[LAK + Landauer transport] Mg_Ni substitution at the Σ3 (112)[1-10] STGB in CsCl-type NiAl, solute coverage of 4.98 nm⁻² (remark: the same calculation in r2SCAN missed its lab check on pure metals' clean boundaries; the solute changed the boundary's structure; may not be converged): ΔγGB (specific resistance change from the clean GB) = 0.142 fΩ m², resistance–area product (RA) = 0.448 fΩ m², electron reflection coefficient R (mean) = 31.9 %, Landauer G/A = 0.7118 ×10¹⁵ S/m²
[GGA-PBEsol] antipolar orthorhombic (Pbca) HfO2 with Cd on 6.25% of the cation sites and compensating vacancies on 3.12% of the O sites, stress-free, one quasi-random Hf30Cd2O62 cell (remark: not checked against measurements): total energy relative to the ferroelectric orthorhombic phase (Pca21) = -19.3 meV per formula unit
[HSE06 on r2SCAN geometries] amorphous In-Ga-Zn oxide (In:Ga:Zn = 1:4:1), O atom (bonded to 1 In and 2 Ga; to 1 In and 3 Ga without the defect; 2.64 Å from the defect) at an O vacancy holding two H (charge +2; as one H on metal and a hydroxyl; the missing O was bonded to 3 Ga; nearest metals Ga at 1.8 Å, Ga at 2.4 Å, Ga at 2.8 Å, Ga at 2.9 Å and Ga at 3.1 Å) (remark: such values missed their lab check; a learned potential made the glass): electric quadrupole coupling constant C_Q of the O-17 nucleus = 3.69 MHz
[r²SCAN] low quartz (silica), Ge-H pair (Ge_Si–H_i), defect charge of -1 (remark: such values missed their lab check): O 1s EB(defective) − EB(pristine) in the initial-state picture for an atom 4.2 Å from the defect centre = -0.69 eV, O 1s EB(defective) − EB(pristine) in the initial-state picture for an atom 4.3 Å from the defect centre = -0.85 eV
[r2SCAN ΔSCF on r2SCAN+rVV10 geometries] clean Mo(110) surface, C atom (in C4H10Al; bonded to 2 H, C and Al) of reacted AlEt3 (split into C4H10Al (on Mo) and C2H5 (on Mo)), surface concentration Γ = 0.89 nm⁻² (remark: not checked against measurements; other products may be lower): core-level C 1s binding-energy shift (relative to C bonded to 2 H, C and Al in gaseous AlEt3, after adding the adsorbate-free surface's work function) = -1.16 eV, initial-state part of the C 1s shift (relative to C bonded to 2 H, C and Al in gaseous AlEt3, after adding the adsorbate-free surface's work function) = 0.87 eV, final-state (screening) part of the C 1s shift (relative to C bonded to 2 H, C and Al in gaseous AlEt3, after adding the adsorbate-free surface's work function) = -2.03 eV
[scalar-relativistic CCSD(T)] isolated neutral Al–Pd diatomic system, lowest electronic state found, head-on collision, vs. center-of-mass energy (remark: not checked against measurements): distance of closest approach r0 at E = 1 eV = 1.671 Å, distance of closest approach r0 at E = 3 eV = 1.593 Å, distance of closest approach r0 at E = 10 eV = 1.435 Å, distance of closest approach r0 at E = 30 eV = 1.235 Å, distance of closest approach r0 at E = 100 eV = 0.994 Å, distance of closest approach r0 at E = 300 eV = 0.756 Å
[HSE06//r2SCAN+rVV10] rearranged form of bare β-Si3N4(0001), after replacing 2 N by 3 O at 1.3 places per nm², reaction 2 N(surface) + 3 H2O(g) → 3 O(surface) + 2 NH3(g), surface area of 1.50 nm² per cell (remark: not checked against measurements; a rebuilt layer, which a real surface needn't reach; its edge-sharing tetrahedra may be unusually reactive): coverage-averaged reaction energy, 0 → this coverage = -4.98 eV, coverage-averaged reaction energy, 0.7 nm⁻² → this coverage = -5.45 eV
[LAK on r2SCAN geometries] amorphous InGaZnO4, O atom (bonded to 1 In and 3 Zn; 2.65 Å from the defect) at an O vacancy holding one H (charge -1; as H on metal; the missing O was bonded to 1 In and 3 Zn; nearest metals Zn at 1.7 Å, Zn at 1.9 Å, Zn at 2.6 Å, In at 3.1 Å and Ga at 3.3 Å) (remark: such values missed their lab check; a learned potential made the glass; metals trap two of the electrons, and in HSE06 such forms are almost never as stable as charge +1): electric quadrupole coupling constant C_Q of the O-17 nucleus = -1.45 MHz
[scalar-relativistic Hartree-Fock] isolated neutral Cl–Re diatomic system, lowest electronic state found, head-on collision, vs. center-of-mass energy (remark: not checked against measurements; lacks spin-orbit coupling, which matters here): distance of closest approach r0 at E = 1 eV = 1.856 Å, distance of closest approach r0 at E = 3 eV = 1.772 Å, distance of closest approach r0 at E = 10 eV = 1.583 Å, distance of closest approach r0 at E = 30 eV = 1.355 Å, distance of closest approach r0 at E = 100 eV = 1.074 Å
[r2SCAN+rVV10] vacancy-compensated Sc-doped HfO2 (monoclinic, P21/c) with 18.8% Sc on cation sites and 4.69% vacancies on O sites, fully relaxed Hf26Sc6O61 supercell, one special quasi-random structure: average clamped static dielectric constant = 16.4, lowest principal static dielectric constant at constant strain = 14.2, intermediate principal value of the clamped static dielectric tensor = 16.9, greatest principal value of the static relative permittivity tensor at zero strain change = 18.2
[RPBE] a single Mo adatom on W(110) with Ge in a quarter of its top layer (remark: the same calculation in r2SCAN+rVV10 missed its lab check on metal adatoms; the adatom is metastable, as it's lower once it enters or rearranges the surface; the added element's arrangement is assumed): energy change on adsorbing an isolated atom on the surface (negative if bound) = -4.222 eV
[r2SCAN on r2SCAN+rVV10 geometries] a-SrTiO3, reaction Ti-O + H2O → Ti-OH + H-O of one molecule with one Ti-O bond, local environment of one typical 1.78 Å bond: 4 O around the attacked Ti, 1 Ti and 3 Sr around the departing O, with angles of 99°, 108° and 133° to the bond at the latter (remark: barely checked against measurements; a learned potential made the glass; other bonds change too; probably about 0.2 eV too low, to judge by coupled cluster on molecules; the search is unsure in glasses with a metal; includes the molecule's move from another atom, where it may react more easily; the attacked bond doesn't fully break): reaction barrier measured from the molecule's most stable state beside the bond = 1.21 eV
[r2SCAN+rVV10] vacancy-compensated Mg-doped HfO2 (monoclinic, P21/c) with 3.12% Mg on cation sites and 1.56% vacancies on O sites, +1% biaxial strain relative to the polar phase's (111) plane, lowest-energy orientation for this phase, one Hf31MgO63 SQS cell: ECN of Mg = 5.7, average bond distance of Mg to its bonded neighbors = 2.098 Å, ECN of Hf = 6.6, average bond distance of Hf to its bonded neighbors = 2.116 Å, ECN of O = 3.4, average bond distance of O to its bonded neighbors = 2.113 Å
[harmonic transition-state theory on rev-vdW-DF2] surface decomposition of SiHBr3* to SiBr3* + H* on the Si termination of tetragonal-phase MoSi2(112) (remark: this method missed its lab check on barriers): log₁₀ of the forward rate constant kf (s⁻¹) at 200 °C = 8.9, log₁₀ of the forward rate constant kf (s⁻¹) at 300 °C = 9.6, log₁₀ of the forward rate constant kf (s⁻¹) at 400 °C = 10.0, log10 of the reverse rate coefficient in s⁻¹ per surface site at 300 °C, for unit coverages of the reacting species = -1.8, log10 of the reactive uptake coefficient per gas-surface collision at T = 300 °C = -3.2
[GGA-PBEsol] Ru [P63/mmc], solute Al on the (0001) surface, unreconstructed, with the B step (close-packed, with a triangular microfacet), on the vicinal (01-19) surface with terraces 10.5 Å wide on average, between A and B steps in turn, one Al per 8.1 Å of step, with Al in place of a step-edge Ru atom (remark: converged only to about 0.04 eV): WF shift vs. the pristine surface = -0.06 eV
[DD-PBE0] N on O's site in amorphous In-Ga-Zn oxide (In:Ga:Zn = 1:1:4), at an O site originally bonded to Zn at 1.90 Å, Zn at 1.91 Å, In at 2.07 Å (remark: a learned potential made the glass; not checked against measurements, and a related check on crystals missed; one site in one model; may include the glass's own relaxation; includes a lasting rearrangement of the glass): trap depth Ec − Et (+1/-1) = 1.38 eV, trap level Et − Ev (+1/-1) = 1.94 eV